Computed values

HSE06@PBE run on WSeTe, freestanding sheet finished: theoretical bandgap = 1.81 eV